## Zr3C2 (R-3m)
r²SCAN results
energy of formation: -0.85 eV per atom

## AgAu4Zn5 (P4/mmm)
r²SCAN results
bulk modulus: 130 GPa